Simulation summary

| Crystal | Symmetry | Case | Method | Result |
|---|---|---|---|---|
| Li1 Ni2 P2 | I4/mmm, no. 139 | Cd(Li) defect, on 1 of 5 sublattice sites | PBEsol+DMFT | largest screened d-shell local moment in the paramagnetic phase 0.058 Bohr magnetons; maximum short-time (τ = 0) d-shell moment 0.987 Bohr magnetons |
| Ga1 Ni1 O3 | - | thin film exposing the (001) face, thickness ≈ 9 Å, indexed as {0001} in the underlying hexagonal cell, In substituted for the outermost Ga | PBEsol+DMFT | largest screened d-shell local moment in the paramagnetic phase 1.750 Bohr magnetons; maximum short-time (τ = 0) d-shell moment 1.823 Bohr magnetons |
| Co1 Ga1 Pt1 Ti1 | R3m, no. 160 | Al(Ga) defect, on 1 of 8 sublattice sites | PBEsol+DMFT | largest screened d-shell local moment in the paramagnetic phase 1.252 Bohr magnetons; maximum short-time (τ = 0) d-shell moment 1.665 Bohr magnetons |
| Co5 Ir1 Ni4 | P3m1, no. 156 | - | PBEsol+DMFT | largest screened d-shell local moment in the paramagnetic phase 0.830 Bohr magnetons; maximum short-time (τ = 0) d-shell moment 1.633 Bohr magnetons |
| Fe1 Ni2 Pt4 | Immm, no. 71 | - | PBEsol+DMFT | largest screened d-shell local moment in the paramagnetic phase 2.739 Bohr magnetons; maximum short-time (τ = 0) d-shell moment 2.924 Bohr magnetons |
| Co1 Ge1 Zr1 | Pnma, no. 62 | - | PBEsol+DMFT | largest screened d-shell local moment in the paramagnetic phase 0.215 Bohr magnetons; maximum short-time (τ = 0) d-shell moment 1.434 Bohr magnetons; quasiparticle mass enhancement 1.290 |
| Hf1 Mn8 Ta3 | P3m1, no. 156 | Co(Mn) defect (site 4 of 4), 12.5% Co substitution | PBEsol+DMFT | largest screened d-shell local moment in the paramagnetic phase 1.109 Bohr magnetons; maximum short-time (τ = 0) d-shell moment 2.316 Bohr magnetons |
| Au1 Ni1 Sb1 Sn1 | P3m1, no. 156 | - | PBEsol+DMFT | largest screened d-shell local moment in the paramagnetic phase 0.046 Bohr magnetons; maximum short-time (τ = 0) d-shell moment 0.949 Bohr magnetons |
| calcium titanate-type magnesium aluminate | - | Mo(Al) defect, on 1 of 12 sublattice sites | PBEsol+DMFT | largest screened d-shell local moment in the paramagnetic phase 2.754 Bohr magnetons; maximum short-time (τ = 0) d-shell moment 2.919 Bohr magnetons |
| La2 Mn1 Ni1 O6 | P2₁/c, no. 14 | (010) face, 8.1 Å thick film | PBEsol+DMFT | largest screened d-shell local moment in the paramagnetic phase 2.949 Bohr magnetons; maximum short-time (τ = 0) d-shell moment 3.145 Bohr magnetons |
| 2H-barium nickelate | P6₃/mmc, no. 194 | W(Ni) defect, on 1 of 6 sublattice sites | PBEsol+DMFT | largest screened d-shell local moment in the paramagnetic phase 0.906 Bohr magnetons; maximum short-time (τ = 0) d-shell moment 1.327 Bohr magnetons |
| ScNbO4 | C2/c | (010) surface, 5.2 Å film | PBEsol+DMFT | largest screened d-shell local moment in the paramagnetic phase 0.000 Bohr magnetons; maximum short-time (τ = 0) d-shell moment 1.376 Bohr magnetons |